- PdLi₂O₂ (Immm, #71), (010) surface plane, t_film = 3.8 Å: GGA-PBE calculated minimum direct band gap 1.647 eV